Q: What does PBE give for the neutral Mo_{Te} defect (next to 3 Mo) in TaMoTe₄ (P6̄m2, #187) (24-atom cell)?
A: The density of states within about 0.4 eV of the Fermi level is 0.592 states/eV per atom.